{"formula": "AgInSn", "sg": "Cm, monoclinic", "xc": "LDA", "crystallographic density D_x [g/cc]": 8.104, "average nearest-neighbor distance [Å]": 2.812, "lattice parameter a [Å]": 15.28, "b lattice parameter [Å]": 4.653, "lattice parameter c [Å]": 6.521, "lattice angle β of the conventional cell [°]": 115.1}
{"formula": "HfSi6C7", "sg": "R3m, rhombohedral", "xc": "GGA-PBE", "crystallographic density D_x [g/cc]": 4.547, "average nearest-neighbor distance [Å]": 1.917, "lattice parameter a [Å]": 3.149, "lattice parameter c [Å]": 54.98, "⟨d⟩ from the Hf site to its 4 NNs [Å]": 2.112}
{"formula": "Mg2GeO2Te2", "sg": "Cm, monoclinic", "xc": "GGA-PBEsol", "crystallographic density D_x [g/cc]": 4.766, "average nearest-neighbor distance [Å]": 2.098, "lattice parameter a [Å]": 10.88, "b lattice parameter [Å]": 8.119, "lattice parameter c [Å]": 6.464, "lattice angle β of the conventional cell [°]": 94.55}
{"formula": "Al3InN4", "sg": "Pm-3m", "xc": "LDA", "crystallographic density D_x [g/cc]": 5.548, "average nearest-neighbor distance [Å]": 2.112, "lattice parameter a [Å]": 4.224, "⟨d⟩ from the Al site to its 6 NNs [Å]": 2.112}
{"formula": "SnGe7Te8", "sg": "Cm, monoclinic", "xc": "rVV10", "crystallographic density D_x [g/cc]": 5.709, "average nearest-neighbor distance [Å]": 2.887, "lattice parameter a [Å]": 8.886, "b lattice parameter [Å]": 8.648, "lattice parameter c [Å]": 12.47, "lattice angle β of the conventional cell [°]": 90.18}
{"formula": "SrSnO3", "sg": "P63/mmc", "xc": "GGA-PBEsol", "crystallographic density D_x [g/cc]": 5.645, "average nearest-neighbor distance [Å]": 2.234, "lattice parameter a [Å]": 5.644, "lattice parameter c [Å]": 5.424, "⟨d⟩ from the O site to its 2 NNs [Å]": 2.087, "measured": "SrSnO3 (perovskite, Pnma): density = 6.434 g/cm³ (from unit-cell volume)"}
{"formula": "Sc3Ga2AlN6", "sg": "P3m1", "xc": "GGA-PBE", "crystallographic density D_x [g/cc]": 4.099, "average nearest-neighbor distance [Å]": 1.996, "lattice parameter a [Å]": 3.359, "lattice parameter c [Å]": 15.98, "⟨d⟩ from the Ga site to its 4 NNs [Å]": 2.010}
{"formula": "MgSe", "sg": "R3m, rhombohedral", "xc": "GGA-PBE", "crystallographic density D_x [g/cc]": 3.188, "average nearest-neighbor distance [Å]": 2.594, "lattice parameter a [Å]": 4.244, "lattice parameter c [Å]": 51.73, "closest interatomic contact involving magnesium [Å]": 2.591, "measured": "MgSe (rock salt, Fm-3m): density = 4.21 g/cm³"}
{"formula": "TiMoN", "sg": "P3m1, trigonal", "xc": "GGA-PBEsol", "crystallographic density D_x [g/cc]": 7.304, "average nearest-neighbor distance [Å]": 2.065, "lattice parameter a [Å]": 2.993, "lattice parameter c [Å]": 4.625, "⟨d⟩ from the N site to its 6 NNs [Å]": 2.074}
{"formula": "epsilon-FeSi-type NiSi", "case": "uniaxial [110] strain of +1.5%", "xc": "GGA-PBE", "crystallographic density D_x [g/cc]": 6.223, "average nearest-neighbor distance [Å]": 2.370, "shortest Si–X distance (X in the first shell) [Å]": 2.360, "d_max from Si to its first coordination shell [Å]": 2.465, "mean transverse normal strain [%]": -0.582, "measured": "unstrained NiSi (B31 (MnP type), Pnma): density = 5.86 g/cm³"}
{"formula": "FeSe", "sg": "P63/mmc", "xc": "rev-vdW-DF2", "crystallographic density D_x [g/cc]": 7.347, "average nearest-neighbor distance [Å]": 2.492, "lattice parameter a [Å]": 3.766, "lattice parameter c [Å]": 4.961, "closest interatomic contact involving iron [Å]": 2.480, "measured": "density = 6.7 g/cm³ (hexagonal, 298 K), a = 3.637, c = 5.958 Å (NiAs type)"}
{"formula": "HfS2", "sg": "P21/c, monoclinic", "xc": "GGA-PBE", "crystallographic density D_x [g/cc]": 6.599, "average nearest-neighbor distance [Å]": 2.534, "lattice parameter a [Å]": 6.119, "b lattice parameter [Å]": 6.351, "lattice parameter c [Å]": 6.372, "lattice angle β of the conventional cell [°]": 99.59, "measured": "HfS2 (hexagonal, P-3m1): density = 6 g/cm³"}
{"formula": "SnSb", "sg": "P-6m2, hexagonal", "xc": "GGA-PBE", "crystallographic density D_x [g/cc]": 7.212, "average nearest-neighbor distance [Å]": 3.359, "lattice parameter a [Å]": 3.359, "lattice parameter c [Å]": 5.666, "⟨d⟩ from the Sn site to its 12 NNs [Å]": 3.396, "measured": "SnSb (B1, Fm-3m): density = 6.94 g/cm³"}
{"formula": "Nb2CB", "sg": "R-3m", "xc": "r²SCAN", "crystallographic density D_x [g/cc]": 7.383, "average nearest-neighbor distance [Å]": 2.265, "lattice parameter a [Å]": 3.209, "lattice parameter c [Å]": 15.78, "⟨d⟩ from the Nb site to its 6 NNs [Å]": 2.272}
{"formula": "La3TaO7", "sg": "C2221, orthorhombic", "xc": "GGA-PBEsol", "crystallographic density D_x [g/cc]": 7.200, "average nearest-neighbor distance [Å]": 2.152, "lattice parameter a [Å]": 7.662, "b lattice parameter [Å]": 10.98, "lattice parameter c [Å]": 7.780, "mean radius of the first coordination shell around the lanthanum site [Å]": 2.472}
{"formula": "PtTe2", "sg": "P-3m1", "xc": "GGA-PBE", "crystallographic density D_x [g/cc]": 9.688, "average nearest-neighbor distance [Å]": 2.721, "lattice parameter a [Å]": 4.082, "lattice parameter c [Å]": 5.348, "⟨d⟩ from the Pt site to its 6 NNs [Å]": 2.721, "measured": "density = 9.8 g/cm³ (CdI2 type, single crystal, slightly Pt-deficient, trace S, hydrostatic weighing), a = 4.018, c = 5.212 Å (CdI2 type)"}
{"formula": "K2AgFeF6", "sg": "Fm-3m, cubic", "xc": "GGA-PBEsol", "crystallographic density D_x [g/cc]": 3.796, "average nearest-neighbor distance [Å]": 2.196, "lattice parameter a [Å]": 8.540, "⟨d⟩ from the Fe site to its 6 NNs [Å]": 1.940}
{"formula": "HFeSe2", "sg": "P-1, triclinic", "xc": "GGA-PBEsol", "crystallographic density D_x [g/cc]": 5.584, "average nearest-neighbor distance [Å]": 2.048, "lattice parameter a [Å]": 5.803, "b lattice parameter [Å]": 5.805, "lattice parameter c [Å]": 8.076, "mean radius of the first coordination shell around the selenium site [Å]": 2.188}
{"formula": "Al6N5As", "sg": "Cm, monoclinic", "xc": "r²SCAN", "crystallographic density D_x [g/cc]": 3.527, "average nearest-neighbor distance [Å]": 1.934, "lattice parameter a [Å]": 12.01, "b lattice parameter [Å]": 3.241, "lattice parameter c [Å]": 7.670, "lattice angle β of the conventional cell [°]": 104.6}
{"formula": "Al2Nb", "sg": "Fddd, orthorhombic", "xc": "GGA-PBEsol", "crystallographic density D_x [g/cc]": 4.836, "average nearest-neighbor distance [Å]": 2.732, "lattice parameter a [Å]": 5.505, "b lattice parameter [Å]": 9.280, "lattice parameter c [Å]": 15.80, "⟨d⟩ from the Al site to its 13 NNs [Å]": 3.006}
{"formula": "CsKGe2Cl6", "sg": "P4/mmm", "xc": "GGA-PBEsol", "crystallographic density D_x [g/cc]": 3.154, "average nearest-neighbor distance [Å]": 2.798, "lattice parameter a [Å]": 5.178, "lattice parameter c [Å]": 10.41, "⟨d⟩ from the Ge site to its 6 NNs [Å]": 2.593}
{"formula": "TaNbC2", "sg": "Imma, orthorhombic", "xc": "LDA", "crystallographic density D_x [g/cc]": 11.40, "average nearest-neighbor distance [Å]": 2.209, "lattice parameter a [Å]": 6.261, "b lattice parameter [Å]": 8.855, "lattice parameter c [Å]": 6.261}
{"formula": "B2 ZrRu", "sg": "Pm-3m, cubic", "xc": "GGA-PBE", "crystallographic density D_x [g/cc]": 9.116, "average nearest-neighbor distance [Å]": 2.834, "lattice parameter a [Å]": 3.272, "⟨d⟩ from the Zr site to its 8 NNs [Å]": 2.834, "measured": "a = 3.25 Å (CsCl type)"}
{"formula": "BaSrRu2O6", "sg": "Fm-3m, cubic", "xc": "GGA-PBEsol", "crystallographic density D_x [g/cc]": 7.080, "average nearest-neighbor distance [Å]": 2.135, "lattice parameter a [Å]": 7.888, "⟨d⟩ from the Ru site to its 6 NNs [Å]": 1.972}
{"formula": "MnLi2Sn", "sg": "Fm-3m, cubic", "xc": "GGA-PBE", "crystallographic density D_x [g/cc]": 4.676, "average nearest-neighbor distance [Å]": 2.786, "lattice parameter a [Å]": 6.434, "⟨d⟩ from the Mn site to its 8 NNs [Å]": 2.786}
{"formula": "Rb2AgInCl6 double perovskite", "case": "-1.5% biaxial strain parallel to (001)", "xc": "r²SCAN", "crystallographic density D_x [g/cc]": 3.638, "average nearest-neighbor distance [Å]": 2.747, "shortest Rb–X distance (X in the first shell) [Å]": 3.626, "d_max from Rb to its first coordination shell [Å]": 3.675, "out-of-plane strain ε_⊥ for the (001) orientation [%]": 1.231}
{"formula": "CsHgSb", "sg": "P63/mmc", "xc": "GGA-PBE", "crystallographic density D_x [g/cc]": 5.942, "average nearest-neighbor distance [Å]": 3.287, "lattice parameter a [Å]": 4.956, "lattice parameter c [Å]": 11.96, "⟨d⟩ from the Cs site to its 12 NNs [Å]": 4.139}
{"formula": "LuAl2N3", "sg": "Immm, orthorhombic", "xc": "GGA-PBE", "crystallographic density D_x [g/cc]": 7.205, "average nearest-neighbor distance [Å]": 2.072, "lattice parameter a [Å]": 3.025, "b lattice parameter [Å]": 4.529, "lattice parameter c [Å]": 9.117, "⟨d⟩ from the Al site to its 6 NNs [Å]": 2.144}
{"formula": "A15 Ta3Sn", "xc": "r²SCAN", "crystallographic density D_x [g/cc]": 14.76, "average nearest-neighbor distance [Å]": 2.728, "lattice parameter a [Å]": 5.300, "⟨d⟩ from the Ta site to its 14 NNs [Å]": 3.080, "measured": "a = 5.276 Å (A15)"}
{"formula": "LiAgP2Se6", "sg": "C2, monoclinic", "xc": "GGA-PBEsol", "crystallographic density D_x [g/cc]": 4.809, "average nearest-neighbor distance [Å]": 2.317, "lattice parameter a [Å]": 11.22, "b lattice parameter [Å]": 7.127, "lattice parameter c [Å]": 6.637, "lattice angle β of the conventional cell [°]": 122.2}
{"formula": "MgCdSe2", "sg": "P3m1", "xc": "GGA-PBE", "crystallographic density D_x [g/cc]": 4.334, "average nearest-neighbor distance [Å]": 2.620, "lattice parameter a [Å]": 4.315, "lattice parameter c [Å]": 7.001, "⟨d⟩ from the Cd site to its 4 NNs [Å]": 2.667}
{"formula": "Hg5S2Se2Te", "sg": "R3m, rhombohedral", "xc": "GGA-PBE", "crystallographic density D_x [g/cc]": 7.382, "average nearest-neighbor distance [Å]": 2.660, "lattice parameter a [Å]": 4.408, "lattice parameter c [Å]": 54.25, "⟨d⟩ from the Hg site to its 4 NNs [Å]": 2.707}